Calculated properties

At the r²SCAN level, BaCu3Zn (space group P21/m) shows an ε″ (interband, 0.5 eV) of 36, an ε″ (interband, 0.75 eV) of 39, an ε″ (interband, 1 eV) of 30, an ε″ (interband, 1.25 eV) of 29, an ε″ (interband, 1.5 eV) of 26 and an ε″ (interband, 2 eV) of 13.

According to r²SCAN, Hf2Ti3Ni2 (space group C2/m) has a V/N of 16.7 Å³/atom.

At the r²SCAN level, Y3Ir2AuIn3 (space group P-62m) shows an yttrium 4d density of states at the Fermi energy per eV per yttrium atom of 0.83, an iridium 5d density of states at the Fermi energy per eV per iridium atom of 0.56, a gold 5d density of states at the Fermi energy per eV per gold atom of 0.10, an indium 5s density of states at the Fermi energy per eV per indium atom of 0.041 and an indium 5p density of states at the Fermi energy per eV per indium atom of 0.75.

At the r2SCAN+rVV10 level, ordered Cs0.5Li1.5NpS3 (space group C2/m) shows an electron effective mass along [010] of 5.0 m_e and an electron mass parallel to the a-axis of 14 m_e.

According to r2SCAN+rVV10, In3Bi2 (space group C2/c) has a shortest In–Bi distance of 3.05 Å and a minimum In–In interatomic distance of 3.15 Å.

At the r²SCAN level, La2Au3Ga4Ge (space group P-4m2) shows a germanium 4p occupation number per atom of 2.7 and a centre of gravity of the occupied Ge 4p states with respect to the Fermi energy of -3.67 eV.

According to r2SCAN+U, NaCu2UBr8 (space group P-1) has a net spin moment of 0.00 μB per atom.

At the r²SCAN level, MoCrMn4 (space group F-43m) shows a molybdenum 4d occupation number per atom of 5.5, a centre of gravity of the occupied Mo 4d states with respect to the Fermi energy of -1.97 eV, a chromium 3d occupation number per atom of 5.0, a centre of gravity of the occupied Cr 3d states with respect to the Fermi energy of -1.99 eV, a manganese 3d occupation number per atom of 5.7 and a centre of gravity of the occupied Mn 3d states with respect to the Fermi energy of -2.99 eV.